Y<sub>6</sub>WO<sub>12</sub> in R-3 / PET-MAD corrected by r2SCAN, by classical dynamics / O diffusion activation energy E<sub>a</sub> (2% of O sites vacant, MD with a DFT-corrected MLIP): 1.27 eV